DFT results

crystal & space group & case & theory & result \\
\hline
Al2Pt3Mg3 & P63/mcm & Al-site Cd, substituted fraction x = 1/8 & SCAN & DOS within ~0.4 eV of E_F 0.363 states/eV per atom \\
Mg2Rh3Si & Cmmm & - & r2SCAN & DOS within ~0.4 eV of E_F 0.219 states/eV per atom \\
Mn2PtPd2Co4 & C2/m & - & HSE06 & DOS within ~0.4 eV of E_F 0.312 states/eV per atom; DOS spin polarization near E_F -32.88 %; maximum local spin moment 3.990 Bohr magnetons \\
AuPt2Cr & P4/mmm & Pt-site Zn, substituted fraction x = 1/16 & BEEF-vdW & DOS within ~0.4 eV of E_F 0.758 states/eV per atom; DOS spin polarization near E_F 75.55 %; net magnetic moment of the simulation cell (spin only) 27.21 Bohr magnetons; maximum local spin moment 3.205 Bohr magnetons \\
In3Pd2Sc3 & P-62m & In-site Pb, substituted fraction x = 1/9 & HISS & DOS within ~0.4 eV of E_F 0.434 states/eV per atom \\
MoNb2ZrS8 & P3m1 & Nb-site Cr (site 1 of 2), substituted fraction x = 1/6 & rVV10 & DOS within ~0.4 eV of E_F 0.390 states/eV per atom; DOS spin polarization near E_F -21.87 %; net magnetic moment of the simulation cell (spin only) 3.22 Bohr magnetons; maximum local spin moment 1.801 Bohr magnetons \\
orthorhombic CaVO3 & Pnma & - & OFR2 & DOS within ~0.4 eV of E_F 0.373 states/eV per atom \\
PdAuAgCu & P4mm & - & rMS-RPBEl & DOS within ~0.4 eV of E_F 0.356 states/eV per atom \\
Pt2SeS2Te & P1 & - & r2SCAN & DOS within ~0.4 eV of E_F 0.219 states/eV per atom \\
AlGa2N2As & P3m1 & - & LDA & DOS within ~0.4 eV of E_F 0.126 states/eV per atom \\
PbPd2Sc2 & P4/mbm & - & vdW-DF-C09 & DOS within ~0.4 eV of E_F 0.560 states/eV per atom \\
Fe2Pd8Ag & C2/m & - & HSE12 & DOS within ~0.4 eV of E_F 0.340 states/eV per atom; DOS spin polarization near E_F -44.48 %; maximum local spin moment 3.881 Bohr magnetons \\